Simulation summary

Co2NiO3 (P-3m1); DFT-PBEsol (remark: not the ground state; doubtful); E_f -0.6 eV/atom